B3LYP predicts that Ga-site Pb (site 2 of 2) in AlGa2In3P6 (Cm, No. 8) (1 in 6) (remark: doubtful) has a total magnetic moment per cell of 1 μ_B. DFT-PBE predicts that the (0001) surface of hcp Fe (P63/mmc) (3.8 Å film) (remark: doubtful) has a work function φ of 5.1 eV. Experimentally, Fe (α, Im-3m) has a work function of 4.5 eV (thermionic). PBE+D3(BJ) predicts that Hg substituting for In in CuPt-ordered InGaAs2 (R3m) (1 in 7) (remark: doubtful: it includes the strain energy of another functional's geometry) has a substitution energy of 1.2 eV. LAK gives PtBaSb (P-6m2, No. 187) (remark: doubtful) a density of states within about 0.4 eV of the Fermi energy of 0.517 states/eV per atom. DFT-r2SCAN gives the (100) surface of RuAsN (Pmn21) (5.7 Å film) (remark: doubtful: it includes the strain energy of another functional's geometry) a surface energy per unit area of 1.5 J m⁻². DFT-PBE gives the PdIrSi2(100) surface (Pmn2_1, No. 31) (7.0 Å film) (remark: doubtful: it includes the strain energy of another functional's geometry) a surface energy per unit area of 1.9 J m⁻². PET-MAD-S 1.6 (machine-learned potential) predicts that AgAl5 (C2/m) has an enthalpy of formation of 0.0 eV per atom. DFT-r2SCAN gives the cadmium oxide(110) surface (Fm-3m, No. 225) (6.6 Å film) a density of states within about 0.2 eV of the Fermi energy of 0.149 states/eV per atom.